Compound & expt. & Method & Result \\
\hline
SiS2 (010)/Sr3Sn2O7 (100) heterojunction & - & r2SCAN+rVV10 with HSE06 band edges & VBO (SiS2 − Sr3Sn2O7) -1.76 eV; CBO (SiS2 − Sr3Sn2O7) -2.02 eV \\
BP (110)/Ga2AsP (112) [zincblende (110)] heterojunction & - & r2SCAN+rVV10 with HSE06 band edges & VBO (BP − Ga2AsP) 0.0456 eV; CBO (BP − Ga2AsP) 0.236 eV \\
Pnnm FeP2(101) on F-43m BeTe(100) & - & r2SCAN+rVV10 with HSE06 band edges & VBO (FeP2 − BeTe) -0.182 eV; CBO (FeP2 − BeTe) -0.951 eV \\
Pnma YAlO3(100) on I-42d CuGaS2(110) & - & r2SCAN+rVV10 with HSE06 band edges & VBO (YAlO3 − CuGaS2) -3.01 eV; CBO (YAlO3 − CuGaS2) 2.16 eV \\
Cmcm SnSe(010) on P-6m2 InSe(0001) & - & r2SCAN+rVV10 with HSE06 band edges & VBO (SnSe − InSe) 1.21 eV; CBO (SnSe − InSe) 0.602 eV \\
cubic ZrO2 (111)/cubic GaN (110) heterojunction & the interface of GaN with ZrO2: valence band offset 1 eV (GaN's edge is the higher, film, ZrO2 by atomic layer deposition, XPS), conduction band offset 1.2 eV (ZrO2's edge is the higher, film, ZrO2 by atomic layer deposition, XPS) & r2SCAN+rVV10 with HSE06 band edges & VBO (ZrO2 − GaN) -1.35 eV; CBO (ZrO2 − GaN) 0.642 eV \\
Pb3O4 (100)/SiC2N4 (110) heterojunction & - & r2SCAN+rVV10 with HSE06 band edges & VBO (Pb3O4 − SiC2N4) 0.644 eV; CBO (Pb3O4 − SiC2N4) -3.18 eV \\
R-3 ZnPtF6(01-12) on C2/c BiVO4(010) & - & r2SCAN+rVV10 with HSE06 band edges & VBO (ZnPtF6 − BiVO4) -0.734 eV; CBO (ZnPtF6 − BiVO4) 0.395 eV \\
Li3N (10-10)/Li2S (110) heterojunction, coincidence cell 2 & - & r2SCAN+rVV10 with HSE06 band edges & VBO (Li3N − Li2S) 2.08 eV; CBO (Li3N − Li2S) -0.242 eV \\
CuGaO2 (01-12)/cubic CdS (100) heterojunction & - & r2SCAN+rVV10 with HSE06 band edges & VBO (CuGaO2 − CdS) 0.378 eV; CBO (CuGaO2 − CdS) 0.708 eV \\
InPO4 (011)/Sr4P2O (001) heterojunction & - & r2SCAN+rVV10 with HSE06 band edges & VBO (InPO4 − Sr4P2O) -3.12 eV; CBO (InPO4 − Sr4P2O) -0.499 eV \\
La2SiO5 (100)/cubic HfO2 (110) heterojunction & - & r2SCAN+rVV10 with HSE06 band edges & VBO (La2SiO5 − HfO2) -0.150 eV; CBO (La2SiO5 − HfO2) 0.660 eV \\